Calculated properties

cubic scandium sesquioxide, migration of the Cu interstitial, path: the lowest for long-range travel, charge +2 by GGA-PBEsol (remark: a rival form or path lies close; not checked against measurements) -> migration volume (positive if pressure raises the barrier) 1.7 Å³
bare (10$\bar{1}$0) surface of wurtzite ZnO, reaction N2H4 → NHNH2* + H* (dissociative adsorption), lateral cell area of 1.34 nm² by transition-state theory on HSE06-D3(BJ)//r2SCAN+rVV10 (remark: r2SCAN+rVV10 missed its lab check on barriers; a lower path may exist) -> log10 of the rate constant of crossing the barrier in s⁻¹ (from the adsorbed state, 100 °C) 5.4, log10 of the rate constant of crossing the barrier in s⁻¹ (from the adsorbed state, 200 °C) 7.0, log10 of the rate constant of crossing the barrier in s⁻¹ (from the adsorbed state, 300 °C) 8.1, log10 of the rate constant of crossing the barrier in s⁻¹ (from the adsorbed state, 400 °C) 8.9
α-germanium, interstitial H atom adjacent to C at a substitutional site (H$_{\mathrm{i}}$–C$_{\mathrm{Ge}}$), trigonal C_3v center with net charge 0, cell parameters taken from experiment by r²SCAN -> bond length H-C (at the defect, 64-site cell, one k-point) 1.112 Å, net spin moment 1 μB
reactant complex of the gas-phase ligand exchange Ti(N(CH3)2)2Cl2 + Zn(C2H5)2 → Ti(N(CH3)2)2(C2H5)Cl + Zn(C2H5)Cl, singlet spin state by ωB97X-D3(BJ) -> entropy at 298 K and 1 bar relative to the separated reactants -201.8 J/(mol K), total Hirshfeld charge on the first reactant's atoms 0.14 e
F-terminated Si$_{0.5}$Ge$_{0.5}$(100)-(2×1) surface with one F per dimer atom, etch step (*Si)2(*SiF)GeF + HF(g) → (*Si)2GeF2 + *SiHF (HF breaking the Ge-Si dimer bond), initial bond lengths at one Ge site: Ge–F 1.74 Å, Ge–Si 2.40, 2.41, 2.46 Å, cell area 1.22 nm² by ωB97M-V//r2SCAN+rVV10 (remark: not checked against measurements; one random arrangement of the alloy) -> adsorption energy before reaction (negative if bound) -0.56 eV
F replacing a dangling-bond O with a single Hf back bond near the interface between amorphous HfO$_2$ and monolayer MoS$_2$, z = 2.0 Å into amorphous HfO$_2$, with z = 0 at interface 1 by HISS (remark: one site in one model; shallow levels aren't counted) -> stable charge across the gap of monolayer MoS2 0.00 e
third transition state in the aqueous cleavage of the Zr-O bond of Zr(OH)3-OSi(OH)3 (a cluster model of a silicate of Zr) by H3PO4, 3 further explicit waters, etchant at 1 mol/L, a path on which the metal first binds the new group; at this point: Zr-O breaks by ωB97M-V/SMD//B3LYP-D4 -> Zr-O Wiberg bond order (bond to the leaving group) 0.08
PH$_3$ on OCH$_3$-functionalized α-cristobalite SiO$_2$(101) (4.9 OCH$_3$ per nm²), non-dissociative adsorption, θ = 0.61 nm⁻² by r2SCAN+rVV10 -> net Bader charge on the adsorbate 0.01 e, vacuum level shift on adsorption 0.08 eV
atomic H on Ni$_2$Si(100) (δ phase, axes b < a < c, Ni-terminated) precovered with 5.7 Cl per square nanometre, lateral cell area: 1.05 nm² by rev-vdW-DF2 (remark: this method missed its lab check on clean surfaces) -> formation energy (against H2(g)) -0.28 eV, change in adsorption energy from the clean surface (positive if weaker) -0.01 eV
the aqueous cleavage of the Si-Ge bond of SiH(OH)2-GeH3 (a cluster model of SiGe) by F⁻ with NH4⁺, 3 further explicit waters, etchant at 1 mol/L, its parts already together, associative path by PBE0-D3(BJ)/SMD//B3LYP-D4 (remark: this method missed its lab check; ωB97M-V's barriers for Ge and SiGe are far above those from measured etch rates) -> Gibbs energy barrier at 25 °C (largest rise from the reactants or any minimum reached first) 35.1 kJ/mol, log10 of the Eyring rate per bond in s⁻¹ (25 °C, 1 mol/L of preassociated etchant) 6.6
CNTi$_2$ (I4$_1$/amd), migration of the Ni interstitial, alloy with ordered site occupancies by RPBE on r2SCAN geometries (remark: not checked against measurements) -> migration barrier (along [100]) 1.21 eV, migration barrier (in all three dimensions) 1.40 eV, solution energy at the highest saddle (against bulk Ni) 6.31 eV
monoclinic hafnium(IV) oxide (P2$_1$/c), interstitial F atom adjacent to Zr substituting for Hf (F$_{\mathrm{i}}$–Zr$_{\mathrm{Hf}}$), charge -1, atom: F with 2 Hf at 2.15 to 2.29 Å, 6 O at 2.26 to 2.58 Å and 1 Zr at 2.43 Å, part of the defect by HSE06 ΔSCF on r2SCAN geometries (remark: such values missed their lab check, which had only other elements) -> core-level F 1s binding-energy shift (relative to F on O's site at charge +1) -2.21 eV
gaseous Ni(EtCp)2, name: bis(ethylcyclopentadienyl)nickel by G0W0@ωB97X-D3(BJ)//ωB97X-D3(BJ) (remark: not checked against measurements) -> binding energy of occupied level 31 (counted from the highest, with levels of like energy grouped) 17.8 eV, binding energy of occupied level 32 (counted from the highest, with levels of like energy grouped) 20.3 eV, binding energy of occupied level 33 (counted from the highest, with levels of like energy grouped) 22.1 eV, binding energy of occupied level 34 (counted from the highest, with levels of like energy grouped) 24.5 eV, binding energy of occupied level 35 (counted from the highest, with levels of like energy grouped) 26.8 eV
low-density amorphous InGaZnO$_4$ (4.75 g/cm³), O atom (of a hydroxyl; neighbours Ga at 1.87 Å (which has 4 O), In at 2.21 Å (6 O); H at 0.964 Å; 0.96 Å from the defect) at interstitial H (charge +1; as a hydroxyl; nearest metals Ga at 2.4 Å, In at 2.7 Å, Ga at 3.3 Å, Zn at 3.5 Å and Ga at 3.7 Å) by r2SCAN with a full core hole (remark: such values missed their lab check; a learned potential made the glass) -> shift of the onset of the O K-edge absorption (relative to the same atom without the defect) 1.90 eV, shift of the centroid of the O K-edge absorption (relative to the same atom without the defect) 0.88 eV
RuO$_2$(110)-supported Sb_3 cluster (bare support), putative global minimum, unreacted with the surface by RPBE (remark: the same calculation in r2SCAN+rVV10 missed its lab check; the slab's magnetism may be an artefact) -> binding energy per atom against isolated adatoms (positive if bound) 0.44 eV, energy to detach one atom as an isolated adatom 0.34 eV, binding energy per atom against free atoms (positive if bound) 2.47 eV
an N dangling bond (backed by two Si) with added H near the interface of Si3N4 on Si(001), 3.1 Å into the amorphous Si3N4 from interface 1 by r²SCAN (remark: one site in one model; a lower structure may be missing; not checked against measurements) -> passivation reaction energy (negative if exothermic) exchanging atoms with H2 molecules (Fermi level at mid-gap of Si) -1.37 eV
amorphous oxide of In and Ga in the atomic ratio 1:2, H atom (of a hydroxyl; nearest O at 1.000 and 1.64 Å; its O has Ga at 1.96 Å (which has 5 O), In at 2.17 Å (6 O), In at 2.64 Å (7 O)) at an O vacancy holding two H (charge +2; as one H on metal and a hydroxyl; the missing O was bonded to 1 In and 2 Ga; nearest metals Ga at 1.9 Å, In at 2.2 Å, Ga at 2.5 Å, Ga at 2.8 Å and Ga at 3.6 Å) by LAK on r2SCAN geometries (remark: such values missed their lab check, which had only other elements; a learned potential made the glass) -> quadrupole coupling C_Q of ²H 0.187 MHz, field-gradient asymmetry η 0.13
amorphous Ga2O3, O atom (bonded to 4 Ga; 2.42 Å from the defect) at interstitial H (charge -1; as a hydroxyl; nearest metals Ga at 2.3 Å, Ga at 2.5 Å, Ga at 2.7 Å, Ga at 2.8 Å and Ga at 3.0 Å) by LAK on r2SCAN geometries (remark: such values missed their lab check; a learned potential made the glass; metals trap two of the electrons; includes a lasting rearrangement of the glass) -> quadrupole coupling C_Q of ¹⁷O 1.79 MHz
hydroxylated cubic bixbyite In$_2$O$_3$(111) (3.4 bridging OH/nm²), O atom (in C4H13N2OSn; bonded to H and Sn) of the adsorbed product of the step O-Sn(NMe2)3* + H2O → O-Sn(NMe2)2(OH)* + HNMe2 (earlier: Sn(NMe2)4 binds at O-H and loses NMe2 as HNMe2), surface coverage 0.56 nm⁻² by r2SCAN on r2SCAN+rVV10 geometries (remark: the product may have lower forms) -> Bader charge of O (ground state) -1.25 e, Bader charge of O (with the core hole, counting its charge) -0.77 e, adsorbate's gain of Bader electrons with the core hole (which overstates the charge transfer) 0.22
La$_2$O$_3$(0001) (hexagonal, hydroxylated, 10.0 OH/nm²), surface O atom (bonded to 3 La, and to Zr of the adsorbate; 0.3 Å below the adsorbate-free surface's top heavy atom) beside the adsorbed product of the step O-Zr(NEtMe)3* + H2O → O-Zr(NEtMe)2(OH)* + HNEtMe (earlier: Zr(NEtMe)4 binds at O-H and loses NEtMe as HNEtMe), surface coverage 0.83 nm⁻² by r2SCAN ΔSCF on r2SCAN+rVV10 geometries (remark: its lab check passed, but had no case like this; one of several forms of this termination; the surface is metastable, as it has a lower form; the substrate's O line converged slowly; the product may have lower forms; a little less sure, as it converged slowly) -> core-level O 1s binding-energy shift (relative to the substrate's own line) 1.08 eV, final-state (screening) part of the O 1s shift (relative to the substrate's own line) 0.24 eV
SiH$_2$I$_2$* → SiH$_2$I* + I* over Si-terminated NbSi$_2$(10$\bar{1}$2) in the presence of 7.8 CH$_3$ per nm², lateral cell area: 1.53 nm² by rev-vdW-DF2 (remark: this method missed its lab check on clean surfaces' barriers; the surface itself rearranges; an adsorbed state may be short-lived; the saddle has no imaginary mode on a rigid slab; the layer rearranges into a higher form than its reference, and a lower one may exist; may include a further rebuilding of the surface; an earlier saddle may be higher) -> reverse activation barrier from the separately adsorbed products 1.70 eV
monolayer of WSe2, one impact of a neutral 25 eV Ar atom, incident along the normal, on a line that passes 0.51 Å from Se at the top and 1.48 Å from W 1.7 Å below the top, slab at 0 K, at the moment of the greatest force on the projectile by RPBE on r2SCAN geometries (remark: not checked against measurements; one trajectory, not a mean) -> potential energy (relative to the slab at rest and the projectile far away) 16.31 eV
α-quartz germanium(IV) oxide, migration of the Pd interstitial, path: the lowest for long-range travel along one line, charge +2 by r²SCAN (remark: not checked against measurements) -> migration barrier 0.89 eV
elementary step CH$_3$CH(CH$_3$)OH* → CH$_3$C(CH$_3$)OH* + H* on Cl-covered Ir(111) with 7.8 preadsorbed Cl atoms per nm², lateral cell area: 1.03 nm² by rev-vdW-DF2 (remark: the barrier may be too high, as the path starts above the reactants' lowest state; the search may have missed a lower arrangement of the layer; the barrier may be too low, as DFT didn't follow the whole path) -> C-H distance in the transition state (breaking bond) 1.66 Å, magnitude of the transition state's imaginary frequency (rigid slab) 286 cm-1, net Bader charge on the adsorbate in the transition state 0.43 e, zero-point correction to the forward barrier -0.17 eV